Formula  Space group  Theory  Remark  ω_max(Γ) [1/cm]
hexagonal MnGa2Al6  P-62m  r²SCAN  has imaginary modes; without LO-TO splitting  306
monoclinic MgZnGe2O6  C2/c  r²SCAN  without LO-TO splitting  842
tetragonal Sr2CrSbO6  I4/m  r²SCAN+U  without LO-TO splitting  795
La2NiMnO6  P21/c  r²SCAN+U  without LO-TO splitting  658
monoclinic Rb2Pb3I8  C2/m  r²SCAN+rVV10  without LO-TO splitting  110
monoclinic Ag3Ga(PO4)2  C2/m  r²SCAN  has imaginary modes; without LO-TO splitting  1114
monoclinic Cu2MgSiSeS3  Cm  r²SCAN  without LO-TO splitting  494
monoclinic Ca2YMoO6  C2/m  r²SCAN+U  has imaginary modes; without LO-TO splitting  776